| Crystal | Space group | System | Method | Result |
|---|---|---|---|---|
| Co4PtAl5 | P4/mmm | +2.25% shear strain between [110] and [001] | HSE | mean density of states in a window of roughly ±0.2 eV centred on EF 0.129 states/eV per atom; strain energy per atom 2.258 meV per atom; shear stress component 2.777 GPa |
| BeMg3TeS3 | R3m | - | r²SCAN | harmonic average of the effective mass of holes over crystal directions 0.734 m0 |